{"formula": "HoPtF7", "sg": "P21/c, #14", "xc": "r2SCAN meta-GGA", "mean net atomic charge of Ho from Bader analysis [e]": 2.43, "mean net atomic charge of Pt from Bader analysis [e]": 2.11, "mean net atomic charge of F from Bader analysis [e]": -0.65}
{"formula": "Ca4Ag2Au5", "sg": "P2/m", "xc": "r2SCAN meta-GGA", "mean net atomic charge of Ca from Bader analysis [e]": 1.44, "mean net atomic charge of Ag from Bader analysis [e]": -0.61, "mean net atomic charge of Au from Bader analysis [e]": -0.91}
{"formula": "C16H16N4O3", "sg": "P-1, #2", "xc": "r2SCAN+rVV10", "mean net atomic charge of C from Bader analysis [e]": 0.32, "mean net atomic charge of H from Bader analysis [e]": 0.14, "mean net atomic charge of O from Bader analysis [e]": -1.23, "mean net atomic charge of N from Bader analysis [e]": -0.95}
{"formula": "K2TiTeSe2", "sg": "Cmcm, #63", "xc": "r2SCAN+rVV10", "mean net atomic charge of K from Bader analysis [e]": 0.82, "mean net atomic charge of Ti from Bader analysis [e]": 1.65, "mean net atomic charge of Te from Bader analysis [e]": -1.07, "mean net atomic charge of Se from Bader analysis [e]": -1.11}